First-principles data

With rev-vdW-DF2//r²SCAN+rVV10, we obtain for the reaction [C6H6N]* + LaCp3 → C5H5* + [C6H6N]La(C5H5)2 (LaCp3 = tris(cyclopentadienyl)lanthanum) at a full inhibitor layer of aniline (bound by aniline + OH* → C6H6N* + H2O; 4.2 per nm²) on amorphous HfO2 with 6.7×10¹⁴ OH/cm² (1.19 nm² supercell) (remark: not checked against measurements; from a constrained structure, not a true saddle; one patch of a glass that a learned potential made; the constraint may raise the top) a ΔE‡ relative to the separated reactants of 1.53 eV and an activation energy Ea referenced to the adsorbed state of 2.29 eV.